Relaxed structures from a DFT study of Al on Se's site in free-standing monolayer InSe

They can include metastable forms and reference structures, such as a clean host or a free molecule. Learned potentials proposed many of the starting structures, and made any amorphous part.

A slab (AlIn72Se71, charge +1), relaxed in r2SCAN+rVV10:
144
Lattice="24.0428 0 0 -12.0214 20.8217 0 0 0 21" pbc="T T F"
Se 4.243 2.249 7.41
Se 0.198 2.375 7.397
Se 2.031 5.946 7.538
Se 8.131 2.302 7.685
Se 6.055 5.816 7.679
Se 10.062 5.799 7.743
Se 4.044 9.331 7.713
Se 8.041 9.292 7.748
Se -5.932 19.617 7.686
Se 12.094 2.313 7.777
Se -2.007 5.773 7.811
Se 14.056 5.795 7.811
Se -3.998 9.225 7.836
Se 0.003 9.277 7.773
Se 12.041 9.276 7.789
Se 16.041 9.253 7.823
Se -5.998 12.713 7.808
Se -1.991 12.716 7.792
Se 2.021 12.75 7.776
Se 14.031 12.741 7.809
Se 6.039 12.775 7.79
Se 10.028 12.756 7.803
Se -8.001 16.189 7.764
Se -3.976 16.172 7.774
Se 0.034 16.194 7.794
Se 4.039 16.225 7.821
Se 8.04 16.246 7.842
Se 12.01 16.218 7.8
Se -1.938 19.648 7.756
Se -9.998 19.658 7.816
Se 2.054 19.677 7.827
Se 16.115 2.329 7.91
Se 18.046 5.768 7.89
Se 6.06 19.716 7.924
Se 9.964 19.724 7.939
Se 20.136 2.361 7.986
In 2.299 3.553 8.599
In 0.032 0.194 8.809
In 4.125 0.06 8.883
In 6.091 3.463 8.881
In 4.036 6.99 8.922
In 8.067 -0.002 8.98
In -1.71 3.457 8.987
In 10.077 3.484 9.017
In 0.045 6.943 8.989
In 8.046 6.963 8.992
In 2.03 10.427 9.027
In 6.039 10.443 9.033
In -5.98 17.34 9.026
In 12.05 0.007 9.068
In 14.051 3.49 9.094
In -3.991 6.933 9.137
In 12.036 6.959 9.059
In 16.028 6.956 9.121
In -6 10.408 9.098
In -1.991 10.414 9.08
In 10.031 10.428 9.057
In 14.033 10.423 9.083
In -7.996 13.885 9.073
In -3.987 13.873 9.073
In 0.013 13.88 9.066
In 4.019 13.895 9.07
In 8.031 13.91 9.09
In 12.029 13.895 9.083
In -9.996 17.311 9.059
In -1.979 17.346 9.052
In 2.019 17.357 9.093
In 6.024 17.364 9.131
In 10.045 17.352 9.137
In 16.032 0.008 9.163
In 18.086 3.499 9.219
In 20.015 0.074 9.27
Al -0.335 2.647 11.16
In 2.2 3.523 11.387
In 4.067 0.044 11.661
In 6.016 3.468 11.674
In 4.009 6.948 11.71
In 8.019 0.004 11.768
In 9.998 3.483 11.801
In -0.009 6.861 11.78
In 8.019 6.953 11.776
In 12.003 6.959 11.845
In 2 10.382 11.812
In 6.013 10.409 11.819
In 10.014 10.419 11.843
In -2.005 17.345 11.836
In 14.025 17.303 11.833
In -6.004 17.351 11.81
In 11.982 20.805 11.767
In 11.999 0.001 11.854
In 13.946 3.49 11.874
In 19.984 6.936 11.922
In 15.985 6.968 11.906
In -6.018 10.419 11.883
In -2.002 10.391 11.862
In 14.016 10.428 11.868
In -8.008 13.895 11.862
In -3.998 13.873 11.858
In -0.003 13.862 11.852
In 3.991 13.855 11.856
In 8.014 13.886 11.877
In 12.018 13.89 11.872
In 1.987 17.337 11.879
In 5.979 17.313 11.911
In 10.017 17.336 11.92
In 3.954 20.807 11.945
In 17.905 3.5 12.005
In 19.932 0.013 12.06
In 21.784 3.229 12.799
Se 3.956 2.345 12.924
Se 2.028 5.659 12.931
Se -10.017 19.748 12.932
Se 7.969 2.321 13.028
Se 5.99 5.759 12.979
Se -6.039 19.696 13.031
Se 11.953 2.315 13.131
Se 9.988 5.788 13.088
Se 0.01 9.172 13.075
Se 4.008 9.214 13.066
Se 8.006 9.242 13.093
Se 12.009 9.267 13.131
Se -6.01 12.74 13.143
Se -2 12.704 13.137
Se 1.991 12.678 13.118
Se 6.007 12.709 13.125
Se 10.019 12.727 13.141
Se 14.028 12.748 13.14
Se -8.003 16.227 13.129
Se -4.017 16.202 13.111
Se -0.022 16.174 13.133
Se -2.042 19.666 13.099
Se 15.896 2.312 13.206
Se -2.023 5.825 13.225
Se 13.98 5.798 13.159
Se 17.982 5.825 13.233
Se -4.01 9.261 13.163
Se 16.012 9.284 13.167
Se 3.975 16.152 13.163
Se 8.014 16.198 13.188
Se 12.039 16.211 13.174
Se 1.942 19.642 13.176
Se 5.929 19.593 13.245
Se 10.063 19.723 13.166
Se 19.599 2.178 13.603

A slab (AlIn72Se71, charge +1), relaxed in r2SCAN+rVV10:
144
Lattice="24.0428 0 0 -12.0214 20.8217 0 0 0 21" pbc="T T F"
Se 4.063 2.343 7.803
Se 8.059 2.314 7.803
Se 12.039 2.306 7.807
Se 16.02 2.298 7.813
Se 19.998 2.267 7.788
Se -1.978 5.793 7.848
Se 2.056 5.816 7.804
Se 6.06 5.812 7.801
Se 10.06 5.8 7.807
Se 14.056 5.791 7.827
Se 0.006 9.242 7.85
Se 4.03 9.291 7.804
Se 8.049 9.282 7.807
Se 12.056 9.273 7.829
Se -2.016 12.71 7.849
Se 1.989 12.714 7.834
Se 6.012 12.741 7.807
Se 10.039 12.747 7.825
Se -4.025 16.191 7.848
Se -0.026 16.179 7.835
Se 3.977 16.177 7.821
Se 7.995 16.193 7.813
Se 1.974 19.647 7.822
Se 5.967 19.639 7.82
Se -9.996 19.682 7.844
Se -6.017 19.676 7.849
Se -2.019 19.657 7.834
Se 9.957 19.653 7.781
Se 0.119 2.379 7.908
Se 18.057 5.781 7.852
Se -4 9.235 7.872
Se 16.051 9.26 7.856
Se -6.015 12.722 7.876
Se 14.042 12.741 7.856
Se -8.027 16.21 7.872
Se 12.032 16.216 7.851
In 22.024 3.439 8.975
In 11.985 20.816 8.973
In 8.019 0.017 9.11
In 12.004 0.001 9.1
In 4.03 0.055 9.109
In 6.079 3.499 9.07
In 10.052 3.486 9.082
In 14.024 3.473 9.091
In 18.009 3.456 9.085
In -3.989 6.928 9.141
In 0.059 6.933 9.111
In 16.043 6.945 9.121
In 4.066 6.984 9.07
In 8.065 6.969 9.08
In 12.052 6.957 9.098
In -5.998 10.408 9.148
In -1.993 10.405 9.131
In 2.02 10.406 9.111
In 6.041 10.431 9.082
In 10.048 10.429 9.097
In 14.046 10.423 9.126
In -8.01 13.893 9.148
In -4.005 13.882 9.135
In -0.011 13.871 9.117
In 3.999 13.865 9.1
In 8.016 13.876 9.089
In 12.032 13.89 9.12
In -2.018 17.347 9.117
In 1.977 17.336 9.104
In 5.977 17.322 9.095
In 9.994 17.338 9.082
In -10.019 17.374 9.139
In -6.01 17.363 9.13
In 3.966 20.808 9.095
In 7.959 20.787 9.089
In 2.177 3.569 9.184
In 21.718 3.301 11.76
In 11.705 20.624 11.756
In 8 0.021 11.898
In 11.985 -0.002 11.887
In 3.996 0.086 11.891
In 6.154 3.523 11.853
In 10.07 3.491 11.867
In 14.004 3.475 11.875
In 17.926 3.455 11.872
In -3.965 6.87 11.932
In 0.067 6.889 11.894
In 16.047 6.946 11.908
In 4.124 7.037 11.853
In 8.085 6.981 11.865
In 12.059 6.962 11.884
In -5.988 10.392 11.936
In -1.993 10.39 11.914
In 2.015 10.388 11.898
In 6.054 10.444 11.866
In 10.055 10.433 11.884
In 14.051 10.426 11.913
In -8.02 13.912 11.935
In -4.009 13.88 11.92
In -0.018 13.863 11.903
In 3.987 13.851 11.887
In 8.007 13.858 11.874
In 12.035 13.894 11.906
In -2.029 17.345 11.903
In 1.962 17.327 11.89
In 5.951 17.297 11.879
In 9.95 17.265 11.869
In -10.059 17.426 11.93
In -6.024 17.372 11.913
In 7.878 20.741 11.879
In 3.931 20.797 11.88
In 2.309 3.647 12.006
Al 0.147 2.384 12.671
Se -1.904 5.556 13.123
Se 6.085 5.827 13.139
Se -10.168 19.87 13.119
Se 19.877 2.222 13.202
Se 8.096 2.334 13.168
Se 12.032 2.31 13.168
Se 15.974 2.285 13.171
Se 4.226 2.358 13.217
Se 18.048 5.742 13.18
Se 10.062 5.799 13.152
Se 14.046 5.779 13.167
Se 2.151 5.95 13.219
Se -3.972 9.189 13.198
Se 0.006 9.201 13.169
Se 16.043 9.248 13.199
Se 4.065 9.313 13.169
Se 8.05 9.284 13.152
Se 12.045 9.267 13.173
Se -6.013 12.724 13.196
Se -2.013 12.701 13.191
Se 1.986 12.699 13.171
Se 6.012 12.734 13.167
Se 10.025 12.745 13.167
Se 14.026 12.74 13.199
Se -4.033 16.199 13.191
Se -0.032 16.176 13.178
Se 3.96 16.16 13.168
Se 7.961 16.159 13.169
Se 11.993 16.229 13.177
Se -8.055 16.259 13.197
Se 1.95 19.641 13.168
Se 5.909 19.606 13.17
Se 9.857 19.567 13.204
Se -6.055 19.697 13.168
Se -2.034 19.663 13.171

A slab (AlIn72Se71, charge +1, net moment 2 μB), relaxed in r2SCAN+rVV10:
144
Lattice="24.0428 0 0 -12.0214 20.8217 0 0 0 21" pbc="T T F"
Se 4.044 2.292 7.806
Se 8.027 2.306 7.815
Se 12.019 2.306 7.816
Se 16.01 2.305 7.813
Se 19.993 2.291 7.802
Se -2.007 5.827 7.804
Se 2.003 5.826 7.806
Se 6.011 5.784 7.828
Se 10.017 5.781 7.812
Se 14.02 5.781 7.811
Se 18.028 5.784 7.826
Se -4.011 9.269 7.814
Se -0.002 9.259 7.843
Se 4.007 9.268 7.815
Se 8.012 9.255 7.812
Se 12.019 9.252 7.809
Se 16.026 9.255 7.811
Se -6.008 12.726 7.815
Se -2.004 12.727 7.826
Se 1.999 12.726 7.826
Se 6.003 12.725 7.816
Se 10.014 12.721 7.811
Se 14.024 12.721 7.811
Se -8.003 16.183 7.814
Se -4.005 16.193 7.826
Se -0.002 16.193 7.826
Se 4 16.192 7.825
Se 7.998 16.182 7.813
Se 12.019 16.191 7.826
Se -9.982 19.64 7.803
Se 9.978 19.639 7.803
Se -6.007 19.66 7.842
Se -2.004 19.66 7.826
Se 1.998 19.659 7.825
Se 6.002 19.66 7.841
Se -0.003 2.311 8.003
In 21.935 3.527 9.048
In 12.019 20.702 9.048
In 8.027 -0.001 9.106
In 16.01 -0.001 9.105
In 2.101 3.526 9.052
In 6.044 3.47 9.093
In 10.026 3.472 9.093
In 14.011 3.472 9.091
In 17.994 3.469 9.091
In 8.026 6.947 9.092
In 12.019 6.942 9.088
In 16.012 6.947 9.09
In -0.002 6.955 9.11
In 4.024 6.969 9.094
In 20.015 6.969 9.092
In -2.014 10.422 9.106
In 2.01 10.422 9.107
In 6.017 10.417 9.093
In 10.019 10.407 9.088
In 14.019 10.407 9.087
In 18.021 10.417 9.091
In -4.009 13.88 9.102
In -0.002 13.884 9.106
In 4.004 13.88 9.102
In 8.009 13.868 9.091
In 12.019 13.863 9.09
In 16.029 13.868 9.091
In -6.006 17.336 9.105
In -2.002 17.348 9.105
In 1.998 17.348 9.105
In 6.001 17.336 9.105
In 9.998 17.318 9.091
In 14.04 17.319 9.091
In -8.003 20.812 9.11
In -0.002 20.819 9.102
In 7.998 20.813 9.108
In 6.088 3.479 11.881
In 10.036 3.474 11.878
In 14.003 3.474 11.877
In 17.951 3.478 11.878
In 2.305 3.644 11.856
In 21.733 3.644 11.852
In -0.003 6.949 11.896
In 12.02 6.944 11.874
In 4.053 7.002 11.881
In 8.034 6.952 11.877
In 16.004 6.952 11.876
In 19.986 7.002 11.879
In -2.014 10.424 11.891
In 2.009 10.424 11.892
In 6.023 10.424 11.878
In 10.02 10.407 11.874
In 14.018 10.407 11.874
In 18.015 10.424 11.877
In -4.008 13.88 11.888
In -0.002 13.884 11.891
In 4.003 13.88 11.889
In 8.007 13.859 11.877
In 12.019 13.854 11.875
In 16.031 13.859 11.877
In -6.004 17.336 11.89
In -2.001 17.347 11.89
In 1.997 17.347 11.89
In 6 17.336 11.89
In 9.984 17.277 11.878
In 14.054 17.278 11.879
In 12.019 20.469 11.852
In -8.008 20.815 11.895
In -3.993 20.82 11.891
In -0.002 20.818 11.888
In 3.988 20.819 11.89
In 8.004 20.816 11.893
Al -0.002 2.312 12.218
Se 18.015 5.79 13.149
Se 12.019 16.177 13.148
Se 4.09 2.309 13.197
Se 8.05 2.309 13.177
Se 12.02 2.31 13.166
Se 15.989 2.309 13.175
Se 19.949 2.309 13.196
Se 6.024 5.791 13.152
Se 10.023 5.784 13.157
Se 14.017 5.784 13.157
Se -2.045 5.856 13.197
Se 2.041 5.857 13.198
Se -4.026 9.286 13.175
Se -0.003 9.258 13.159
Se 4.021 9.287 13.177
Se 8.018 9.258 13.157
Se 12.019 9.253 13.154
Se 16.021 9.257 13.156
Se -6.012 12.723 13.165
Se -2.005 12.729 13.17
Se 2 12.729 13.17
Se 6.008 12.724 13.165
Se 10.015 12.716 13.156
Se 14.024 12.716 13.156
Se -7.996 16.162 13.175
Se -4.004 16.191 13.169
Se -0.002 16.193 13.171
Se 4 16.192 13.169
Se 7.991 16.162 13.174
Se -9.976 19.592 13.197
Se 9.97 19.592 13.196
Se -6.008 19.66 13.159
Se -2.001 19.659 13.169
Se 1.997 19.659 13.169
Se 6.004 19.661 13.157

A slab (AlIn72Se71, charge +1), relaxed in HSE06:
144
Lattice="24.2335 0 0 -12.1167 20.9868 0 0 0 21" pbc="T T F"
Se 4.109 2.292 7.791
Se 8.106 2.325 7.835
Se 12.114 2.327 7.838
Se 16.121 2.325 7.824
Se 20.119 2.299 7.761
Se 10.098 5.829 7.838
Se 14.13 5.83 7.833
Se -2.027 5.926 7.762
Se 2.02 5.912 7.791
Se 8.077 9.329 7.838
Se 12.115 9.327 7.835
Se 16.153 9.332 7.834
Se -4.049 9.365 7.83
Se 4.046 9.357 7.837
Se -6.053 12.829 7.838
Se -2.016 12.833 7.846
Se 2.016 12.831 7.847
Se 6.052 12.826 7.839
Se 10.094 12.82 7.833
Se 14.138 12.821 7.833
Se -8.051 16.297 7.828
Se -4.031 16.323 7.845
Se 0 16.323 7.846
Se 4.031 16.322 7.841
Se 8.053 16.297 7.823
Se -10.019 19.766 7.76
Se -2.017 19.817 7.846
Se 2.014 19.816 7.841
Se 10.03 19.772 7.76
Se 6.054 5.828 7.867
Se 18.175 5.832 7.856
Se 0 9.328 7.883
Se 12.118 16.322 7.855
Se -6.059 19.822 7.881
Se 6.061 19.823 7.87
Se -0.01 2.327 8.767
In 8.098 0 9.109
In 12.117 -0.001 9.101
In 16.136 0.001 9.098
In 20.2 0.004 9.102
In 6.114 3.485 9.097
In 10.114 3.504 9.1
In 14.118 3.504 9.094
In 18.12 3.484 9.078
In 2.361 3.696 9.119
In 21.841 3.723 9.119
In -0.013 6.999 9.122
In 8.094 7.005 9.098
In 12.116 7 9.093
In 16.137 7.006 9.09
In -4.057 7.055 9.084
In 4.056 7.051 9.098
In -2.031 10.514 9.108
In 2.029 10.513 9.111
In 6.072 10.506 9.101
In 10.1 10.491 9.093
In 14.131 10.491 9.091
In 18.159 10.507 9.097
In -4.037 13.993 9.103
In 0 13.998 9.106
In 4.037 13.993 9.101
In 8.074 13.973 9.094
In 12.116 13.971 9.089
In 16.159 13.972 9.096
In -10.056 17.445 9.082
In 10.057 17.448 9.078
In -6.047 17.47 9.106
In -2.015 17.487 9.105
In 2.016 17.488 9.102
In 6.049 17.473 9.098
In 12.124 20.551 9.119
In -8.083 20.975 9.12
Al -0.005 2.329 11.235
In 4.023 0.003 11.929
In 8.097 0.003 11.906
In 12.119 -0.001 11.902
In 16.14 0.004 11.895
In 20.215 0.012 11.911
In 6.113 3.496 11.904
In 10.115 3.504 11.9
In 14.122 3.504 11.894
In 18.129 3.494 11.886
In -4.059 7.041 11.893
In -0.005 6.981 11.931
In 4.065 7.045 11.905
In 8.1 7.009 11.896
In 12.117 7.001 11.893
In 16.135 7.008 11.888
In -2.031 10.509 11.905
In 2.031 10.51 11.908
In 6.073 10.507 11.9
In 10.102 10.492 11.893
In 14.132 10.492 11.892
In 18.161 10.505 11.896
In -4.038 13.993 11.903
In 0 13.997 11.905
In 4.038 13.995 11.902
In 8.076 13.976 11.893
In 12.117 13.968 11.887
In 16.158 13.974 11.895
In -10.069 17.45 11.891
In -6.051 17.472 11.903
In -2.015 17.488 11.905
In 2.018 17.489 11.901
In 6.054 17.474 11.895
In 10.07 17.452 11.886
In 2.27 3.644 11.982
In 21.975 3.645 11.967
In 12.124 20.706 11.967
Se 6.067 5.835 13.136
Se 18.17 5.832 13.12
Se -0.001 9.33 13.139
Se 12.117 9.328 13.15
Se 12.116 16.318 13.12
Se -6.058 19.82 13.137
Se 6.065 19.825 13.123
Se 4.123 2.319 13.236
Se 8.11 2.331 13.169
Se 12.12 2.331 13.157
Se 16.131 2.332 13.157
Se 20.117 2.322 13.223
Se 10.104 5.833 13.155
Se 14.133 5.832 13.151
Se -2.054 5.908 13.24
Se 2.051 5.911 13.238
Se 8.084 9.332 13.156
Se 16.15 9.33 13.151
Se -4.054 9.352 13.163
Se 4.054 9.357 13.171
Se -6.058 12.827 13.158
Se -2.018 12.832 13.163
Se 2.019 12.834 13.163
Se 6.059 12.83 13.158
Se 10.098 12.822 13.15
Se 14.135 12.821 13.151
Se -8.064 16.299 13.161
Se -4.034 16.322 13.162
Se 0.002 16.325 13.161
Se 4.037 16.326 13.158
Se 8.066 16.302 13.157
Se -10.047 19.752 13.239
Se -2.013 19.818 13.162
Se 2.02 19.819 13.157
Se 10.05 19.758 13.224

A slab (AlIn72Se71, net moment 1 μB), relaxed in HSE06:
144
Lattice="24.2335 0 0 -12.1167 20.9868 0 0 0 21" pbc="T T F"
Se 4.11 2.311 7.711
Se 2.027 5.915 7.736
Se -10.044 19.775 7.713
Se 10.03 19.776 7.736
Se 8.124 2.326 7.787
Se 12.136 2.328 7.813
Se 16.163 2.328 7.834
Se 20.187 2.297 7.849
Se 6.058 5.832 7.832
Se 10.112 5.829 7.798
Se 14.154 5.825 7.818
Se -4.031 9.326 7.837
Se 8.085 9.331 7.792
Se 12.128 9.322 7.8
Se 16.169 9.317 7.818
Se 4.049 9.375 7.792
Se -6.045 12.812 7.814
Se -2.017 12.822 7.826
Se 2.012 12.832 7.819
Se 6.051 12.831 7.795
Se 10.099 12.82 7.791
Se 14.145 12.814 7.798
Se -8.049 16.289 7.788
Se -4.033 16.321 7.812
Se -0.002 16.324 7.819
Se 4.03 16.327 7.817
Se 8.044 16.294 7.79
Se 12.116 16.325 7.829
Se -2.015 19.818 7.812
Se 2.024 19.822 7.824
Se 18.206 5.814 7.878
Se -1.991 5.858 7.85
Se 0 9.309 7.888
Se -6.073 19.83 7.851
Se 6.076 19.832 7.885
Se 0.086 2.288 9
In 6.098 3.462 9.037
In 4.037 7.054 9.042
In 10.106 10.49 9.048
In 12.121 13.977 9.05
In -10.047 17.476 9.037
In 10.049 17.465 9.041
In 3.991 0.03 9.059
In 8.086 0.004 9.066
In 12.116 -0.002 9.072
In 16.146 -0.001 9.098
In 10.119 3.502 9.061
In 14.14 3.498 9.078
In 18.166 3.473 9.116
In -4.021 7.018 9.117
In 0.052 6.969 9.139
In 8.095 7.002 9.051
In 12.126 6.995 9.059
In 16.16 6.994 9.085
In -6.056 10.493 9.08
In -2.023 10.504 9.101
In 2.033 10.51 9.085
In 6.075 10.508 9.054
In 14.142 10.488 9.059
In -8.07 13.973 9.061
In -4.037 13.995 9.074
In -0.002 13.997 9.078
In 4.038 13.993 9.067
In 8.076 13.973 9.052
In -6.057 17.481 9.066
In -2.021 17.491 9.071
In 2.014 17.49 9.077
In 6.052 17.47 9.082
In 8.127 20.958 9.136
In 21.986 3.632 9.219
In 2.511 3.777 9.249
In 12.121 20.436 9.246
Al 0.012 2.328 11.487
In 6.067 3.484 11.846
In 8.096 7.006 11.846
In 10.104 10.491 11.848
In 8.072 13.968 11.849
In 12.118 13.973 11.845
In 10.051 17.443 11.85
In -10.082 17.491 11.846
In 3.963 0.044 11.882
In 8.071 0.015 11.863
In 12.102 -0.001 11.873
In 16.128 -0.001 11.893
In 10.102 3.502 11.859
In 14.117 3.5 11.876
In 18.129 3.484 11.92
In -4.049 7.043 11.922
In 12.118 6.998 11.859
In 16.145 7.003 11.882
In 4.057 7.061 11.851
In -6.069 10.51 11.878
In -2.032 10.519 11.896
In 2.038 10.514 11.883
In 6.077 10.513 11.851
In 14.136 10.493 11.859
In -4.045 14.006 11.874
In -0.006 14.003 11.877
In 4.037 13.994 11.868
In 16.154 13.988 11.859
In -6.073 17.488 11.862
In -2.03 17.496 11.87
In 2.008 17.489 11.876
In 6.05 17.464 11.88
In 0.022 6.982 11.956
In 8.101 20.974 11.953
In 21.96 3.641 12.083
In 2.18 3.702 12.071
In 12.019 20.749 12.07
Se 8.098 2.341 13.119
Se 12.106 2.332 13.126
Se 6.065 5.838 13.07
Se 10.102 5.834 13.113
Se 14.128 5.833 13.129
Se 18.165 5.836 13.14
Se 8.087 9.332 13.106
Se 12.118 9.328 13.111
Se 16.149 9.335 13.13
Se 0.002 9.36 13.128
Se 4.073 9.381 13.131
Se -6.063 12.837 13.127
Se 2.016 12.844 13.132
Se 6.058 12.828 13.119
Se 10.099 12.817 13.105
Se 14.135 12.821 13.113
Se -2.026 12.851 13.14
Se -8.076 16.304 13.119
Se -4.049 16.337 13.125
Se -0.013 16.332 13.13
Se 4.022 16.319 13.131
Se 8.05 16.269 13.129
Se 12.114 16.315 13.069
Se -6.09 19.84 13.074
Se -2.036 19.825 13.125
Se 1.995 19.815 13.138
Se 6.031 19.804 13.125
Se 4.129 2.333 13.221
Se 16.106 2.326 13.161
Se -4.058 9.374 13.163
Se -10.055 19.745 13.221
Se 20.071 2.295 13.288
Se -2.05 5.952 13.289
Se 2.1 6.016 13.287
Se 9.975 19.66 13.286

A slab (AlIn72Se71, charge -1), relaxed in r2SCAN+rVV10:
144
Lattice="24.0428 0 0 -12.0214 20.8217 0 0 0 21" pbc="T T F"
Se 4.024 2.284 7.71
Se 8.033 2.303 7.728
Se 12.019 2.305 7.728
Se 16.005 2.303 7.728
Se 20.015 2.284 7.71
Se -1.99 5.812 7.712
Se 1.986 5.812 7.711
Se 10.013 5.781 7.719
Se 14.026 5.781 7.72
Se -4.012 9.275 7.728
Se 4.007 9.275 7.728
Se 8.01 9.251 7.72
Se 12.02 9.253 7.716
Se 16.029 9.251 7.72
Se -6.007 12.726 7.728
Se -2.001 12.722 7.744
Se 1.997 12.721 7.743
Se 6.003 12.726 7.728
Se 10.016 12.726 7.72
Se 14.023 12.726 7.72
Se -7.998 16.179 7.728
Se -4.008 16.198 7.744
Se -0.002 16.193 7.745
Se 4.004 16.198 7.744
Se 7.994 16.179 7.728
Se -9.986 19.662 7.711
Se -2.009 19.66 7.743
Se 2.005 19.66 7.744
Se 9.983 19.661 7.71
Se 5.984 5.768 7.79
Se 18.054 5.769 7.79
Se -0.002 9.21 7.833
Se 12.019 16.221 7.791
Se -6.05 19.684 7.833
Se 6.046 19.685 7.834
In 8.019 0.005 9.035
In 16.02 0.005 9.035
In 6.012 3.415 9.018
In 18.027 3.416 9.017
In 10.021 3.469 9.003
In 14.018 3.469 9.003
In 8.011 6.938 9.003
In 12.02 6.938 8.99
In 16.028 6.939 9.003
In -3.964 6.969 9.018
In 3.96 6.969 9.018
In -2.015 10.412 9.035
In 2.01 10.412 9.035
In 6.012 10.414 9.003
In 10.015 10.41 8.991
In 14.024 10.41 8.991
In 18.027 10.414 9.003
In -4.007 13.881 9.014
In -0.002 13.879 9.021
In 4.003 13.881 9.013
In 8.01 13.875 9.003
In 12.019 13.882 9.004
In 16.029 13.875 9.004
In -6.015 17.341 9.036
In -2.006 17.35 9.021
In 6.011 17.341 9.036
In -9.972 17.374 9.018
In 2.002 17.35 9.021
In 9.967 17.374 9.018
In -0.002 20.817 9.013
In 3.934 0.04 9.09
In 20.106 0.04 9.09
In -0.002 6.857 9.09
Se -0.002 2.312 9.172
In 2.439 3.72 9.335
In 21.599 3.721 9.335
In 12.019 20.313 9.336
Al -0.004 2.311 11.672
In 8.028 0.01 11.816
In 16.011 0.01 11.816
In 6.038 3.438 11.81
In 17.999 3.438 11.81
In 10.031 3.471 11.785
In 14.008 3.471 11.785
In 8.023 6.945 11.782
In 12.019 6.941 11.775
In 16.015 6.946 11.783
In -3.998 6.98 11.811
In 3.993 6.98 11.81
In -2.024 10.417 11.816
In 2.02 10.417 11.816
In 6.018 10.421 11.785
In 10.017 10.408 11.775
In 14.021 10.409 11.775
In 18.02 10.421 11.786
In -4.007 13.881 11.801
In -0.002 13.881 11.805
In 4.003 13.881 11.8
In 8.006 13.866 11.785
In 12.019 13.867 11.783
In 16.032 13.866 11.786
In -9.978 17.339 11.81
In -6.015 17.331 11.817
In -2.005 17.349 11.805
In 2.001 17.349 11.805
In 6.011 17.331 11.817
In 9.973 17.339 11.81
In -0.002 20.818 11.8
In 3.944 0.034 11.903
In 20.094 0.034 11.903
In -0.002 6.868 11.903
In 2.198 3.582 12.167
In 21.838 3.583 12.166
In 12.02 20.59 12.166
Se 6.018 5.788 13.035
Se 18.02 5.788 13.035
Se 12.019 16.183 13.035
Se 8.074 2.317 13.096
Se 12.019 2.313 13.069
Se 15.964 2.317 13.096
Se 10.025 5.788 13.059
Se 14.013 5.788 13.06
Se -4.044 9.304 13.096
Se -0.002 9.27 13.059
Se 4.04 9.303 13.096
Se 8.022 9.258 13.06
Se 12.019 9.252 13.051
Se 16.017 9.258 13.06
Se -6.013 12.723 13.07
Se -2.005 12.736 13.085
Se 2.001 12.736 13.085
Se 6.009 12.722 13.069
Se 10.016 12.712 13.06
Se 14.022 12.712 13.06
Se -7.989 16.138 13.097
Se 7.985 16.137 13.097
Se -3.997 16.187 13.085
Se -0.002 16.193 13.079
Se 3.993 16.187 13.085
Se -5.997 19.655 13.059
Se -1.994 19.656 13.085
Se 1.99 19.656 13.085
Se 5.993 19.655 13.06
Se 4.204 2.281 13.29
Se 19.834 2.28 13.29
Se -2.078 5.97 13.29
Se 2.073 5.97 13.289
Se -9.892 19.507 13.29
Se 9.888 19.507 13.29
